Computed values

Compound	Case	Method	Remark	Result
P42/nmc-phase HfO2 whose cation sites are 6.25% Lu and whose O sites are 1.56% vacant, the vacancies compensating the dopant	fully relaxed Hf30Lu2O63 supercell, one special quasi-random structure	HSE06 on r²SCAN+rVV10 geometries	not checked against measurements	computed band gap (counting any defect levels) 5.99 eV
reaction Ru(acac)* + O* → Ru(CH3C(O)CHC(CH2)O)* + OH* on Ru(0001)	acac: acetylacetonate	r²SCAN+rVV10//rev-vdW-DF2	the same calculation in rev-vdW-DF2 missed its lab check	transition-state energy relative to the separately adsorbed reactants 1.37 eV
gaseous PtOCl	name: chlorooxoplatinum	ωB97X-D3(BJ)	a ground state's spin is unsure	zero-point vibrational energy (ZPVE) 0.088 eV
HfCl4 on the 0.5 ML threefold-O (2×1) precovered Mo(110) surface	intact molecule, surface coverage 0.89 nm^-2	vdW-DF2	at best metastable, as a reacted form is lower in r2SCAN+rVV10	minimum Hf-O distance between adsorbate Hf and surface O 2.23 Å
aqueous conversion of [Co(C10H12N2O8)(H2O)]²⁻ (capped trigonal prismatic, quartet, ligand bound by 2 amine N and 4 carboxyl O) to [Co(C10H12N2O8)(H2O)]²⁻ (octahedral, quartet, ligand bound by 2 amine N and 3 carboxyl O)	ligand, in any protonation state: ethylenediaminetetraacetate	LC-ωPBE-D3(BJ)/SMD//B3LYP-D4 with no outer waters	not checked against measurements	ΔG⦵ at 25 °C -3.9 kJ/mol
transition state for the gas-phase protolysis reaction TiF4 + HCl → TiClF3 + HF	singlet PES	ωB97X-D3(BJ)	-	Ti···F separation in the bond undergoing cleavage 1.98 Å; MBO(Ti–F) for the breaking bond 0.49; H···Cl separation in the bond undergoing cleavage 1.53 Å; MBO(H–Cl) for the breaking bond 0.50; d(Ti–Cl) of the forming bond 2.51 Å; MBO(Ti···Cl) for the bond being formed 0.60
Ir(111) surface reaction step IrF5(s) + AlH3F(s) → IrHF5(s) + AlH2F(s), with (s) denoting an adsorbed surface species	-	RPBE//rev-vdW-DF2	a bond is so stretched that an adsorbate may be little more than its pieces; the barrier may be far too high, as the path may not begin at the reactant's lowest pose; no saddle, and the path may rise further	peak energy of the proposed reaction pathway with respect to the separately adsorbed reactants 2.29 eV
amorphous indium gallium zinc oxide with an atomic ratio of In:Ga:Zn = 2:1:1	O atom (neighbours Ga at 1.90 Å (which has 5 O), In at 2.05 Å (4 O), In at 2.20 Å (5 O), In at 2.38 Å (7 O); 2.59 Å from the defect) at an O vacancy holding one H (charge +1; as H on metal; the missing O was bonded to 3 In and 1 Zn; nearest metals Zn at 1.9 Å, In at 2.2 Å, In at 2.4 Å, In at 2.6 Å and In at 3.5 Å)	HSE06 on r²SCAN geometries	such values missed their lab check; a learned potential made the glass	NQCC C_Q for ¹⁷O 3.23 MHz; asymmetry parameter of the nuclear quadrupole interaction 0.42